Calculated properties

URb2I2Cl4 (I4/mmm, No. 139) by r2SCAN+U → field gradient Vzz (Rb) 1.60 ×10²¹ V/m², field gradient's asymmetry (Rb) 0.00, quadrupole coupling size (Rb) 5.17 MHz, highest NQR line (Rb) 2.59 MHz, field gradient Vzz (I) 8.79 ×10²¹ V/m², field gradient's asymmetry (I) 0.00
ordered Sr0.5Ca0.5Zn (Amm2, No. 38) by DFT-r2SCAN → reflectance (450 nm) 59 %, reflectance (550 nm) 65 %, reflectance (633 nm) 71 %, reflectance (650 nm) 73 %
Y2Te2S (Ibam, No. 72) by r2SCAN+rVV10 → electron density of states mass 0.47 m_e, effective density of conduction states at 300 K 8.1e+18 per cm³, distance to the next conduction band 0.97 eV, hole mass 0.31 m_e, hole density of states mass 0.37 m_e, effective density of valence states at 300 K 5.6e+18 per cm³
Ti4SiN2S (P-6m2) by DFT-r2SCAN → colour CIELAB (L*) 81, colour CIELAB (a*) -2, colour CIELAB (b*) 9, colour CIELAB (C*) 9